Simulation summary

* Mo(110) (clean surface), inhibitor layer of HCOOH (bound by HCOOH → CHO2* + ½ H2), 1.54 nm² cell, 0.7 molecules per nm²: r²SCAN+rVV10 mean O–Mo bond distance between adsorbate and surface 2.16 Å, mean C–Mo bond distance between adsorbate and surface 2.42 Å, average Bader partial charge of the largest surface-bound fragment of a molecule -1.32 e, difference in cell dipole moment, inhibited minus uninhibited surface (positive if its positive end points outward) 0.11 e Å